{"formula": "In2PdNiTi2Li2", "sg": "P-4m2", "case": "temperature: 600, bands: hse06, carriers: holes, doping: 19", "xc": "r²SCAN's bands fitted to HSE06's (with spin-orbit coupling)", "E_CBM − E_VBM of the bands used (HSE06+SOC) [eV]": 0.60}
{"formula": "cadmium zinc antimonide (CdZnSb2)", "sg": "P21/c", "case": "temperature: 600, bands: hse06, carriers: electrons, doping: 19", "xc": "r²SCAN's bands fitted to HSE06's (with spin-orbit coupling)", "E_CBM − E_VBM of the bands used (HSE06+SOC) [eV]": 0.47}
{"formula": "Pb4SbP3", "sg": "P-3", "case": "temperature: 600, bands: hse06, carriers: holes, doping: 19", "xc": "r²SCAN's bands fitted to HSE06's (with spin-orbit coupling)", "E_CBM − E_VBM of the bands used (HSE06+SOC) [eV]": 0.72}
{"formula": "AgScTe2", "sg": "P3m1", "case": "temperature: 900, bands: hse06, carriers: electrons, doping: 19", "xc": "r²SCAN's bands fitted to HSE06's (with spin-orbit coupling)", "E_CBM − E_VBM of the bands used (HSE06+SOC) [eV]": 0.99}
{"formula": "alpha-zinc phosphide", "sg": "P42/nmc", "case": "temperature: 900, bands: hse06, carriers: holes, doping: 19", "xc": "r²SCAN's bands fitted to HSE06's (with spin-orbit coupling)", "E_CBM − E_VBM of the bands used (HSE06+SOC) [eV]": 1.16}
{"formula": "TiCu3Te3I", "sg": "R3m", "case": "temperature: 300, bands: hse06, carriers: electrons, doping: 19", "xc": "r²SCAN's bands fitted to HSE06's (with spin-orbit coupling)", "E_CBM − E_VBM of the bands used (HSE06+SOC) [eV]": 1.48}
{"formula": "BiTlTeSe", "sg": "R3m", "case": "temperature: 300, bands: hse06, carriers: holes, doping: 19", "xc": "r²SCAN's bands fitted to HSE06's (with spin-orbit coupling)", "E_CBM − E_VBM of the bands used (HSE06+SOC) [eV]": 0.21}
{"formula": "Zn2AuAlTe4", "sg": "I-42m", "case": "temperature: 600, bands: hse06, carriers: holes, doping: 19", "xc": "r²SCAN's bands fitted to HSE06's (with spin-orbit coupling)", "E_CBM − E_VBM of the bands used (HSE06+SOC) [eV]": 1.46}